First-principles data

SiC (100) surface (Ama2), 8.6 Å film by DFT-PBEsol => avg. NN distance rNN 1.726 Å, film thickness measured between the outermost atomic centers 8.380 Å, separation of the closest pair of atoms 1.324 Å
Mo2N (10-11) surface (R-3m), 7.3 Å film by DFT (LDA) => avg. NN distance rNN 2.062 Å, film thickness measured between the outermost atomic centers 5.585 Å, separation of the closest pair of atoms 2.022 Å